formula; symmetry; method; elastic constant C44 [GPa]; Poisson's ratio (Hill average); longitudinal speed of sound in a polycrystal [km/s]; transverse speed of sound in a polycrystal [km/s]; elastic Debye temperature [K]
trigonal Pt-Cu-Al compound Pt₂CuAl₆; No. 164; PET-OMAD-S (machine-learned potential); 38.04; 0.330; 4.934; 2.486; 325.1
trigonal Zr-Ti-Rh compound Zr₂TiRh₉; No. 164; PET-OMAD-S (machine-learned potential); 97.50; 0.283; 5.764; 3.172; 431.9